{"formula": "H-covered Si(110) with one adatom bound to each topmost Si", "case": "etch step (*Si)(*SiH)2Si• + SF4(g) → (*Si)(*SiH)2SiF + SF3(g) (the dangling bond taking F from SF4), simulation cell of 1.25 nm²", "xc": "r2SCAN+rVV10", "remark": "a structure isn't fully relaxed", "change in the cell's outward dipole (after the step, with any gaseous product gone, from the surface before the step) [e Å]": -0.09}
{"formula": "H-covered Ge(111) with one adatom bound to each topmost Ge", "case": "etch step (*Ge)SiHF2 + HF(g) + H2O(g) → *GeH + H2O(g) + SiHF3(g) (HF breaking the last Si-Ge back bond, with H2O as the proton's relay), simulation cell of 1.25 nm²", "xc": "r2SCAN+rVV10", "remark": "other bonds change too", "change in the cell's outward dipole (after the step, with any gaseous product gone, from the surface before the step) [e Å]": 0.14}
{"formula": "(10-10) face of beta-Si₃N₄ carrying 4.5 NH₂ and 4.5 NH groups per square nanometer", "case": "etch step (*N)3SiF + HF(g) + HF(g) → (*N)2SiF2 + *NH + HF(g) (HF breaking the Si-N back bond, with a second HF as the proton's relay), simulation cell of 1.32 nm²", "xc": "r2SCAN+rVV10", "change in the cell's outward dipole (after the step, with any gaseous product gone, from the surface before the step) [e Å]": -0.02}
{"formula": "bare AlN (11-20) surface", "case": "reaction SiH2Cl2(g) → SiH2Cl* + Cl* (dissociative adsorption; SiH2Cl goes to the N atom and Cl to the Al atom) at two bonded surface atoms (bare Al and bare N), in-plane supercell area of 1.07 nm²", "xc": "r2SCAN+rVV10", "change in the cell's outward dipole (with the products adsorbed, from the surface before the step) [e Å]": -0.09}
{"formula": "(101) surface of α-cristobalite SiO₂ with 4.9 Q³ silanols per nm²", "case": "reaction Mg-O-H* + Zr(NMe2)4 → Mg-O-Zr(NMe2)3* + HNMe2 (next cycle's ligand exchange; following O-H* + MgCp2 → O-Mg(C5H5)* + CpH and then O-Mg(C5H5)* + H2O → O-Mg(OH)* + CpH; the grafted Mg is bonded to two O and one OH of the surface), in-plane supercell area of 1.63 nm²", "xc": "r2SCAN+rVV10", "remark": "the starting surface has a lower form", "change in the cell's outward dipole (after the step, with any gaseous product gone, from the surface before the step) [e Å]": 0.67}
{"formula": "alpha-Al₂O₃(0001) bearing 5.1 terminal OH/nm² and 5.1 bridging OH/nm²", "case": "etch step *Al + *OH + HI(g) → *Al-I + H2O(g) (HI turning OH into H2O), simulation cell of 1.37 nm²", "xc": "r2SCAN+rVV10", "change in the cell's outward dipole (after the step, with any gaseous product gone, from the surface before the step) [e Å]": -0.17}
{"formula": "bare GaN(10-10) slab", "case": "etch step CCl4(g) → CCl3 (on 2 Ga) + Cl (on 1 Ga), where the CCl3 is held only through its Cl, with no bond from its C to the surface (CCl4 breaking its C-Cl bond), simulation cell of 0.99 nm²", "xc": "r2SCAN+rVV10", "remark": "a far lower form of the product probably exists; the path was followed in a higher electronic state", "change in the cell's outward dipole (with the products adsorbed, from the surface before the step) [e Å]": 0.12}
{"formula": "dimerized Si₀.₅Ge₀.₅(100)-(2×1) with all dimer atoms singly capped by hydrogen", "case": "etch step H(g) → H (on the site's neighbour Si), with none of the surface's bonds parted (the first reaction of H• near the Ge-Si back bond of (*Ge)(*Si)GeH2; once the site has reacted with 1 H2), near the site: one Si that starts bonded to Si at 2.35, Si at 2.37, Si at 2.38 and Ge at 2.39 Å, 1.22 nm² cell", "xc": "r2SCAN+rVV10", "remark": "one random arrangement of the alloy", "change in the cell's outward dipole (with the products adsorbed, from the surface before the step) [e Å]": -0.04}
{"formula": "monoclinic HfO₂(-111) hydroxylated to 2.3 terminal OH/nm² and 2.3 bridging OH/nm²", "case": "reaction O-H* + Ge2H6 → O-GeH3* + GeH4 (first ligand exchange; GeH3 = germyl), in-plane supercell area of 1.31 nm²", "xc": "r2SCAN+rVV10", "change in the cell's outward dipole (after the step, with any gaseous product gone, from the surface before the step) [e Å]": 0.10}